transition-state theory on rev-vdW-DF2//r2SCAN+rVV10 run on 2×1-reconstructed clean Si(001), reaction AsH3(g) → AsH2* + H* (dissociative adsorption; AsH2 goes to the Si atom and H to the Sn atom) at the two atoms of one dimer (bare Si and bare Sn), surface cell area 2.36 nm² (remark: r2SCAN+rVV10 missed its lab check on barriers; a lower path may exist) finished: log10 of the rate of crossing the barrier in s⁻¹ (from the gas at 1 Torr, per free site, 400 °C) = 2.3, log10 of the rate of crossing the barrier in s⁻¹ (from the gas at 1 Torr, per free site, 600 °C) = 2.3, log10 of the rate of crossing the barrier in s⁻¹ (from the gas at 1 Torr, per free site, 800 °C) = 2.4, log10 of the rate of crossing the barrier in s⁻¹ (from the gas at 1 Torr, per free site, 1000 °C) = 2.5, log10 of the rate constant of crossing the barrier in s⁻¹ (from the adsorbed state, 400 °C) = 6.3, log10 of the rate constant of crossing the barrier in s⁻¹ (from the adsorbed state, 600 °C) = 7.8